We ran PBE+D3 on AuSbS<sub>2</sub> [C2/m] and found that its electronic DOS g(E<sub>F</sub>) is 0.226 states/eV per atom and its average electron speed at the Fermi level is 8.375 10⁵ m/s.